{"formula": "trigonal CaBaLi2As2", "sg": "P-3m1", "xc": "HSE06 hybrid DFT", "atomic volume [Å³ per atom]": 24}
{"formula": "tetragonal ordered Mg0.5Cd0.5Sc", "sg": "P4/mmm", "xc": "PET-OMat-S (machine-learned potential)", "lowest ω_opt(Γ) (< 0 if imaginary) [cm-1]": 65.73}
{"formula": "SiCl4", "sg": "I-42m", "case": "on the lattice of SiBr4", "xc": "DD-RSH-CAM", "calculated VBM–CBM gap [eV]": 10.4}
{"formula": "monoclinic Al5Ag3", "sg": "P2/m", "xc": "r²SCAN+SOC", "DOS near E_F (about ±0.2 eV) [states/eV per atom]": 0.290}
{"formula": "tetragonal GaNi6Ta", "sg": "P4/mmm", "xc": "BEEF-vdW", "DOS near E_F (about ±0.2 eV) [states/eV per atom]": 0.220}
{"formula": "Ba5Sb2OS", "sg": "P4/mmm", "xc": "AM05", "harmonic average of the effective mass of holes over crystal directions [m0]": 0.217, "shear modulus (VRH average) [GPa]": 22.30, "VRH-averaged elastic modulus E [GPa]": 55.92, "elastic stiffness coefficient c11 [GPa]": 73.18, "elastic stiffness coefficient c12 [GPa]": 19.18}
{"formula": "rhombohedral PtPdBr6", "sg": "R-3", "xc": "DFT (PBEsol)", "K_0 [GPa]": 39}
{"formula": "rhombohedral In7P2As2Sb3", "sg": "R3m", "case": "-2.4% axial strain in the [0001] direction", "xc": "PET-OMat-S (machine-learned potential)", "lowest ω_opt(Γ) (< 0 if imaginary) [cm-1]": 17.93}